[MACE-MPA-0 (machine-learned potential)] Ti₄B₂PSe (space group P6̄m2) (remark: without LO-TO splitting): top zone-centre optical mode = 402 cm⁻¹
[N12] Fe₂Pt₃Ni (space group C2/m): volume per atom = 13 Å³ per atom
[PBEsol] calcium diantimonide (space group Cmcm): volume per atom = 27 Å³ per atom
[r2SCAN] In₂Ga₂N₃As (space group Pmm2), +3.6% biaxial strain parallel to (010): lowest optical phonon frequency at Γ (imaginary shown as negative) = 65.00 cm⁻¹
[HSE06] SrZn4Si3 (space group P4/mmm), on the lattice of CaZn4Si3: DOS near EF (about ±0.2 eV) = 0.131 states/eV per atom
[DD-RSH-CAM] SeS2 (space group C2): calculated bandgap energy = 2.6 eV
[PBEsol] Zr₄Mo₄Al₃Ga (space group Amm2), +2.4% biaxial strain parallel to (001): volume per atom = 18 Å³ per atom
[LDA] WAgGa (space group P4/nmm): DOS near EF (about ±0.2 eV) = 0.296 states/eV per atom
[HSE06] Sc₃HfTa₂P₆ (space group C2/m), constrained to the Sc₃HfZr₂P₆ lattice: DOS near EF (about ±0.4 eV) = 0.304 states/eV per atom
[PBEsol] MgInGa₄S₈ (space group F4̄3m), uniaxially strained by -2% along [111]: DOS near EF (about ±0.4 eV) = 0.179 states/eV per atom, total energy per atom referenced to zero strain = 2.150 meV atom⁻¹, uniaxial stress σ (positive in tension) = -1.733 GPa
[HSE06+D3(BJ)] ZrTiSnS6 (space group P3m1), +2% uniaxial strain along [11-20]: calculated Eg (direct) = 1.085 eV, total energy per atom referenced to zero strain = 3.510 meV atom⁻¹, uniaxial stress σ (positive in tension) = 2.707 GPa
[revPBE0] CdB₂TiO₆ (space group R3̄): calculated bandgap energy = 5.3 eV
[MS1] Sr₂Ca₂MgCdAs₂Sb₂ (space group Cm): calculated bandgap energy = 1.1 eV
[LDA] Mg3ZnY2Si4 (space group Fmmm): volume per atom = 19 Å³ per atom
[PET-OMAD-S (machine-learned potential)] Zn₃Pb₃Se₅Te (space group P3m1): lowest optical phonon frequency at Γ (imaginary shown as negative) = -38.70 cm⁻¹
[LDA] B₄PAsSb₂ (space group I4̄2m): formation energy per atom = 0.2 eV per atom
[r2SCAN] NaScBi2O6 (space group R3), +3% biaxial strain in the (0001) plane, other dimensions held (remark: doubtful): εs = 31
[PBE0-1/3] BeCN₂ (space group I4̄m2), pressurized to 5 GPa: calculated Eg (direct) = 6.886 eV
[HSE12] LaYO2H2 (space group P-4m2), 1 + 1 superlattice: hole effective mass (harmonic mean over directions) = 1.539 m₀
[HSE06] BeHg₂STe₂ (space group P3m1): effective mass of electrons = 0.06 m₀
[HSE06] Rb₂KTlI₄ (space group P2/m): volume per atom = 48 Å³ per atom
[r2SCAN] Pb₃HgTe₄ (space group Pm): theoretical density = 6.778 g/cc, average nearest-neighbor distance = 2.993 Å, lattice parameter a = 6.620 Å, b-axis length = 4.752 Å, unit cell dimension c = 10.38 Å, ∠(a, c) of the conventional cell = 90.72 deg
[PBE0] RbNaMg₂As₂ (space group P4mm), constrained to the KNaMg₂As₂ lattice: calculated Eg (direct) = 2.321 eV
[PBEsol] Zn₄Hf₃SnO₁₂ (space group P1̄): mean electronic dielectric constant ε∞ = 5.056, mean long-wavelength refractive index = 2.249